rev-vdW-DF2 on r²SCAN+rVV10 geometries gives the reaction In-O + NH3 → In-NH2 + H-O of one molecule with one In-O bond in amorphous phase of InGaZnO$_4$ (a single bond of length 2.12 Å selected for low TS energy, target In bound to 6 O, departing O bound to 1 Zn plus 2 In at 116° and 138° from the bond) (remark: not checked against measurements; a learned potential made the glass; other bonds change too; the search is unsure in glasses with a metal) a relative energy ΔE of the reactant complex (free gas + empty glass = 0) of 0.57 eV.

r²SCAN+rVV10 gives the reaction Si-O + H2S → Si-SH + H-O of one molecule with one Si-O bond in B- and P-doped silica glass with B:P:Si = 3:2:14 (simulated as Si$_{28}$B$_6$P$_4$O$_{75}$) (for one representative 1.62 Å Si–O bond, attacked Si coordinated by 4 O, leaving O by 2 Si, Si–O–Si angle 136°) (remark: not checked against measurements; the glass is a bond-switching model) a relative energy ΔE of the reactant complex (free gas + empty glass = 0) of 0.49 eV.

rev-vdW-DF2 on r²SCAN+rVV10 geometries predicts that the reaction Si-C + CH3OH → Si-OCH3 + H-C of one molecule with one Si-C bond in amorphous SiC:H with a hydrogen content of 42 at.% (simulation cell Si$_{40}$C$_{44}$H$_{60}$) (one representative site: d(Si–C) = 1.86 Å, attacked Si neighbors 1 H + 3 C, leaving C neighbors 4 Si, ∠Si–C–Si = 95°, 104°, 109° from this bond) (remark: not checked against measurements; the glass is a bond-switching model) has a relative energy ΔE of the reactant complex (free gas + empty glass = 0) of 0.61 eV.

r²SCAN+rVV10 predicts that the reaction C=C + HCl → C(Cl)-CH of one molecule with one C=C bond in hydrogenated amorphous carbon with 36 atomic percent hydrogen (simulated as C$_{96}$H$_{54}$) (typical 1.36 Å C=C double bond, with 3 C on the attacked C and 3 C on the other C at 117° and 117° to it) (remark: not checked against measurements; the glass is a bond-switching model; the molecule is no longer intact at the start) has a relative energy ΔE of the reactant complex (free gas + empty glass = 0) of 0.88 eV.

PBE0-D3(BJ) on r²SCAN+rVV10 geometries gives the reaction Ge-Se + NH3 → Ge-NH2 + H-Se of one molecule with one Ge-Se bond in amorphous phase of GeSe$_2$ (for one representative 2.38 Å Ge–Se bond, attacked Ge coordinated by 4 Se, leaving Se by 2 Ge, Ge–Se–Ge angle 80°) (remark: not checked against measurements; a learned potential made the glass) a relative energy ΔE of the reactant complex (free gas + empty glass = 0) of -0.52 eV.

r²SCAN on r²SCAN+rVV10 geometries predicts that the reaction Ge-S + NH3 → Ge-NH2 + H-S of one molecule with one Ge-S bond in amorphous phase of GeS$_2$ (for one representative 2.23 Å Ge–S bond, attacked Ge coordinated by 4 S, leaving S by 2 Ge, Ge–S–Ge angle 109°) (remark: not checked against measurements; a learned potential made the glass) has a relative energy ΔE of the reactant complex (free gas + empty glass = 0) of 0.32 eV.

rev-vdW-DF2 on r²SCAN+rVV10 geometries gives the reaction Si-O + CH3OH → Si-OCH3 + H-O of one molecule with one Si-O bond in OSG (SiCOH) with one methyl group per three Si atoms (modeled as Si$_{30}$C$_{10}$O$_{55}$H$_{30}$) (r(Si–O) = 1.63 Å, θ(Si–O–Si) = 151°, one bond selected for low E$_{product}$, attacked Si CN = 3 (O) + 1 (C), leaving O CN = 2 (Si)) (remark: not checked against measurements; the glass is a bond-switching model) a relative energy ΔE of the reactant complex (free gas + empty glass = 0) of -0.09 eV.

rev-vdW-DF2 on r²SCAN+rVV10 geometries predicts that the reaction As-Se + NH3 → As-NH2 + H-Se of one molecule with one As-Se bond in amorphous phase of As$_2$Se$_3$ (attack at As 3-fold coordinated by Se, leaving Se 2-fold coordinated by As with a 91° bond angle, one 2.43 Å bond chosen for low TS and product energies) (remark: not checked against measurements; a learned potential made the glass) has a relative energy ΔE of the reactant complex (free gas + empty glass = 0) of -0.24 eV.